First-principles data

## Li1 Rb1 Te1 (space group P4/nmm, No. 129), neutral O at an interstitial site (Oᵢ), 48-atom cell, from the pure elements
HSE06 results
formation enthalpy: -1.0 eV

## In2GaAl3Sb6 (space group P3m1), neutral In vacancy (site 2 of 2), 36-atom cell, from the pure elements
WC results
remark: doubtful: it includes the strain energy of another functional's geometry
formation enthalpy: 1.9 eV

## Nb13Rh3 (space group Amm2), neutral Rh-on-Nb antisite (site 1 of 7), 32-atom cell, Nb-rich
PBEsol results
formation enthalpy: 0.6 eV

## C1 Hf3 N2 Nb1 (space group Imm2, No. 44), neutral C monovacancy (V_C), 35-atom cell, from the pure elements
HSE06 results
remark: doubtful: it includes the strain energy of another functional's geometry
formation enthalpy: 1.2 eV

## Pd3 Ti4 V1 (space group P4/mmm, No. 123), neutral Pd monovacancy (v_Pd) (site 2 of 2), 32-atom cell, from the pure elements
PBEsol results
formation enthalpy: 2.6 eV

## Cu4 Rh1 Ti1 (space group F4̄3m, No. 216), neutral Rh monovacancy (V_Rh), 24-atom cell, from the pure elements
PET-OMat-S (machine-learned potential) results
formation enthalpy: 2.2 eV

## CsGeO6I (space group P312), neutral Li interstitial, 27-atom cell, from the pure elements
PBEsol results
formation enthalpy: -2.2 eV

## Al6 Ti7 (space group R3̄m, No. 166), neutral Al monovacancy (V_Al), 52-atom cell, Ti-rich
r²SCAN+D3(BJ)-ATM results
formation enthalpy: 1.3 eV

## In3 Mo1 Zr4 (space group P4/mmm, No. 123), neutral In monovacancy (V_In) (12-fold site), 32-atom cell, from the pure elements
r²SCAN+SOC results
formation enthalpy: 1.9 eV

## Ag1 Au1 K4 P2 (space group C2/m, No. 12), neutral interstitial Au (Auᵢ), 32-atom cell, from the pure elements
SG4 results
remark: doubtful
formation enthalpy: 1.5 eV

## Ca2 Cu1 Ga4 Pt3 (space group P4̄m2, No. 115), neutral Ca-on-Pt antisite defect (Ca_Pt) (4-fold site), 30-atom cell, from the pure elements
r²SCAN+D3(BJ) results
formation enthalpy: 2.6 eV

## Pd2 Sn1 Y1 (space group P6₃/mmc, No. 194), neutral Sn-on-Pd antisite defect (Sn_Pd), 32-atom cell, from the pure elements
MACE-MPA-0 (machine-learned potential) results
formation enthalpy: 0.8 eV

## Fe4 In1 Ta1 (space group F4̄3m, No. 216), neutral In-on-Ta antisite defect (In_Ta), 24-atom cell, from the pure elements
r²SCAN results
formation enthalpy: 0.8 eV

## Au1 Ca2 Cu3 Ge4 (space group P4̄m2, No. 115), neutral Ca monovacancy (V_Ca), 30-atom cell, from the pure elements
PBEsol results
formation enthalpy: 3.6 eV

## Cd5 S3 Se3 Zn1 (space group Cm, No. 8), neutral Cd monovacancy (V_Cd) (site 4 of 5), 24-atom cell, from the pure elements
r²SCAN results
formation enthalpy: 4.2 eV

## In3 Pd7 (space group C2/m, No. 12), neutral Pd-on-In antisite defect (Pd_In) (next to 12 Pd), 30-atom cell, Pd-rich
PBEsol results
remark: doubtful: it relaxed to a cell whose proportions differ from the given one's by over 8%
formation enthalpy: 0.1 eV

## Hf1 Pt6 Sc1 (space group P4/mmm, No. 123), neutral Pt monovacancy (V_Pt) (next to 2 Hf, 8 Pt and 2 Sc), 32-atom cell, from the pure elements
r²SCAN results
formation enthalpy: 2.1 eV

## As2 In6 P1 Sb3 (space group Cm, No. 8), neutral As monovacancy (V_As) (site 2 of 2), 24-atom cell, from the pure elements
BEEF-vdW results
remark: doubtful: it includes the strain energy of another functional's geometry
formation enthalpy: 1.6 eV

## Nb14 Sn1 Ta1 (space group P4/mmm, No. 123), neutral Nb monovacancy (V_Nb) (site 1 of 5), 32-atom cell, from the pure elements
r²SCAN+SOC results
remark: doubtful: it includes the strain energy of another functional's geometry
formation enthalpy: 2.7 eV

## Cs1 O3 Rb1 Sn2 (space group R3̄m, No. 166), neutral Rb monovacancy (V_Rb), 28-atom cell, from the pure elements
r²SCAN results
formation enthalpy: 2.8 eV

## Au1 Na1 O8 S2 (space group P2₁/c, No. 14), neutral O monovacancy (V_O) (site 1 of 4), 48-atom cell, from the pure elements
r²SCAN results
formation enthalpy: 2.4 eV

## In6GaN7 (space group Imm2), neutral Ga interstitial, 28-atom cell, from the pure elements
HSE06 results
remark: doubtful: it includes the strain energy of another functional's geometry
formation enthalpy: 4.5 eV

## Ba1 Ir1 Zr1 (space group P4/nmm, No. 129), neutral interstitial Zr (Zrᵢ), 24-atom cell, from the pure elements
r²SCAN+rVV10 results
formation enthalpy: 2.5 eV

## Al1 As2 In3 P2 (space group C2, No. 5), neutral interstitial In (Inᵢ), 32-atom cell, from the pure elements
AM05 results
remark: doubtful: it includes the strain energy of another functional's geometry
formation enthalpy: 3.2 eV